Computed values

r2SCAN+rVV10 run on 1T-Sc₂CCl₂, two-dimensional crystal, 2-layer stack finished: VBM depth below vacuum = 6.15 eV
PW91 run on ZrO₂ [P4₂/nmc, #137], (100)-oriented surface, 9.1 Å slab finished: theoretical minimum vertical band gap = 3.040 eV [experiment: ZrO2 (tetragonal, P42/nmc): smallest direct gap = 5.87 eV (film, nanostructure, 5 nm layers in Al2O3 nanolaminate, Al2O3 absorption subtracted, optical transmission and reflection)]
HSE06@PBE run on rock salt NaCl [Fm3̄m, #225], (110)-oriented surface, 4.0 Å slab finished: electron affinity (EA) = 1.81 eV [experiment: NaCl (Fm-3m): electron affinity = 0.5 eV]
revPBE run on B1 ZrN (remark: doubtful: it includes the strain energy of another functional's geometry) finished: ΔHf = -1.58 eV per atom [experiment: formation enthalpy = -365.5 kJ/mol (298 K)]
HSE06@PBE run on t-HfO₂, (100)-oriented surface, 10.8 Å slab finished: theoretical band gap = 5.61 eV [experiment: bulk HfO2 (amorphous): band gap = 5.7 eV (electron energy loss spectroscopy)]
DFT-PBEsol run on baddeleyite-type TiO2 [P21/c], (100) surface, 9.4 Å film finished: mean NN distance = 1.867 Å, height difference between the highest and lowest nuclei in the film = 8.700 Å, minimum nearest-neighbour distance = 1.775 Å
PET-OMat-S+D3(BJ) (machine-learned potential) run on WMo₂S₃Se₃ [Cm, #8], Sb_Se (next to 3 Mo), substituted fraction x = 1/9 finished: ΔE_sub = 1.45 eV
DFT-PBE run on In2GaSb2As [Imm2] finished: theoretical band gap = 0.00 eV
r2SCAN+D3(BJ) run on ilmenite-type NaNbO₃ finished: compression modulus = 92 GPa [experiment: NaNbO3 (Pbcm): bulk modulus = 157.5 GPa (298 K)]
DFT-PBEsol run on ordered ZnS₀.₆Te₀.₄ [C2, #5], (100)-oriented surface, 4.5 Å slab finished: E_surf = 0.59 J m⁻²
DFT-PBEsol run on TiNiSi₄ [R3̄m, #166] finished: ΔHf = -0.42 eV per atom
SCAN run on ordered GaAs₀.₆Sb₀.₄ [Cm, #8], (010)-oriented surface, 4.2 Å slab finished: theoretical band gap = 1.33 eV [experiment: GaAs0.6Sb0.4 (alloy, F-43m): band gap = 0.95 eV (298 K, E0 transition; flash-evaporated films and bulk samples, optical measurement)]
DFT-PBEsol run on zinc blende CdO, Y_Cd, 25% Y-doped finished: lattice constant a = 5.122 Å, average distance from the impurity site to the 4 nearest atoms = 2.148 Å, volume change per atom = 3.309 %
DFT-PBEsol run on ordered Mg₀.₇₅Cd₀.₂₅O [Pm3̄m, #221] finished: compression modulus = 155 GPa
DFT-r2SCAN run on KNaLi6Pb2O8 [P1], Mg substituting for Li (site 5 of 6), 1 in 12 finished: lattice constant a = 5.903 Å, lattice constant b = 6.028 Å, unit-cell parameter c = 6.800 Å, average distance from the impurity site to the 4 nearest atoms = 1.948 Å, volume change per atom = 2.335 %
DFT-PBE run on Ni₅Te₈ [P3̄m1, #164], I_Te (3-fold site), 12.5% I-doped finished: electronic DOS in a window of about ±0.4 eV centered on the Fermi energy = 0.629 states/eV per atom